Computed values

With RPBE, we obtain for C diffusion along the Rh(111)/N-terminated TiN(111) coincidence interface (16:13 coincidence cell, rotation angle 13.9°, TiN strained by -0.4% and -0.4%) (remark: the same calculation in r2SCAN missed its lab check; an idealized interface) an energy of the substitutional C above the most stable state of C there of 0.00 eV and an energy of the interstitial C above the most stable state of C there of 0.02 eV.

With RPBE//rev-vdW-DF2, we obtain for Ir(211) with adsorbed CHCHC (remark: the same calculation in rev-vdW-DF2 missed its lab check) a formation energy (against CH4(g) and H2(g)) of 3.21 eV.

Calculations on solid HfCl4 (chain structure, space group P2/c, 2 formula units per primitive cell) with rev-vdW-DF2 (remark: this method missed its lab check on differences between like compounds; melting and decomposition are ignored; this functional's sublimation energies depend on the pseudopotentials) yield a log10 of the vapor pressure in Pa (25 °C) of -2.0, a log10 of the vapor pressure in Pa (75 °C) of 0.4, a log10 of the vapor pressure in Pa (125 °C) of 2.2, a log10 of the vapor pressure in Pa (175 °C) of 3.6 and a sublimation temperature at a vapor pressure of 1 Torr of 396 K.

With r2SCAN+rVV10, we obtain for the band of the Si-O stretch of OH bonded to Si (mixed with the bend of OH bonded to Si; motion of the slab's own bonds; 3 modes per cell) at the reacting site before the step O-H* + SiMe2(NMe2)2 → O-SiMe(NMe2)2* + CH4 on α-cristobalite SiO2(101) slab bearing 4.9 single silanols (≡Si-OH) per square nanometer of surface (slab model with a cell area of 1.6 nm²) (remark: not checked against measurements) an infrared intensity (per cell, field normal to the surface) of 300 km/mol.

Calculations on Si replacing Hf in baddeleyite-type HfO2 (total magnetization (μB): 0 for q = 0, 1 for q = -1, metastable minimum for q = 0) with HSE (remark: such energies were too low in their lab check) yield a vertical photoionization energy (electron release from charge -1) of 3.13 eV.

With DD-PBE0, we obtain for a peroxide center from intrinsic hole trapping (q = +2) in InGaZnO4 quenched to the amorphous state at 3 K/ps (on atoms within a few Å of an O site at the top of the valence band, originally bonded to Ga at 1.86 Å, Zn at 1.88 Å, In at 2.10 Å, Zn at 2.15 Å) (remark: a learned potential made the glass; not checked against measurements, and a related check on crystals missed; one site in one model) a transition level below conduction band (+2/0) of 1.96 eV and a transition level above valence band (+2/0) of 1.56 eV.

Calculations on the reaction RuF* → Ru* + F* on Ru(0001) precovered with 11.8 O per nm² (1.02 nm² cell) with rev-vdW-DF2 (remark: this method missed its lab check on clean surfaces' barriers; the top lies below the separated reactants or products) yield an activation barrier from the adsorbed reactant of 0.96 eV and an energy of the transition state less that on the clean surface, both relative to the gas of 0.96 eV.

With DD-PBE0 + transition-state theory with r2SCAN prefactors, we obtain for a-In-Ga-Zn-O (In:Ga:Zn = 2:1:2) containing an H_i defect (S4 (161-atom structural model)) (remark: a learned potential made the glass; the activation energy is too high, to judge by measurements; corrected for the glass's own relaxation) a log10 of the defect's diffusivity in cm²/s (charge +1, at 100 °C) of -17.7, a log10 of the defect's diffusivity in cm²/s (charge +1, at 200 °C) of -14.3, a log10 of the defect's diffusivity in cm²/s (charge +1, at 300 °C) of -12.1 and a log10 of the defect's diffusivity in cm²/s (charge +1, at 400 °C) of -10.5.